We ran AM05 on Ti substituting for Si in beta-MoSi2 (P6222) (1 in 18) (remark: doubtful: it includes the strain energy of another functional's geometry) and found that its substitution energy is 0.82 eV.